DFT results

Crystal, Space group, Case, experimental value, Method, Computed band gap [eV]
K2NiF4-type barium orthostannate, -, -, -, HSE06@PBE, 4.40
BN, F-43m, -3% biaxial strain in the (110) plane, "unstrained BN (cubic, F-43m): band gap 6.0 eV", GW (G0W0 from PBE), 5.68
Cu2Ir, I4/mmm, -, -, DFT (PBE), 0.00
α-quartz SiO2, P3121, "+2.4% biaxial strain in the (0001) plane, other dimensions held", "unstrained SiO2 (quartz, P3121): band gap 9.0 eV (approximate)", HSE06@PBE, 7.53